orthorhombic Al3In3Rb4 (space group Imm2) by DFT-HSE06 (remark: doubtful: the cell and its end members may not have kept one structure) -> energy of mixing ΔE_mix (reference states: Rb2In3 and Rb2Al3, both in space group I4/mmm) 45.17 meV atom⁻¹